Calculated properties

Compound & System & Functional & Remark & Oxygen-17 quadrupolar coupling C_Q [MHz] & Quadrupolar asymmetry \\
\hline
low-density a-InGaZnO$_{4}$ model with ρ = 4.75 g·cm⁻³ & O atom (bonded to 2 Ga and 1 Zn; 2.88 Å from the defect) at interstitial H (charge -1; as a hydroxyl; nearest metals Zn at 2.6 Å, Zn at 2.6 Å, In at 2.7 Å, Ga at 2.8 Å and Ga at 3.1 Å) & r2SCAN meta-GGA & such values missed their lab check; a learned potential made the glass; metals trap two of the electrons, and in HSE06 such forms are almost never as stable as charge +1 & -4.73 & 0.59 \\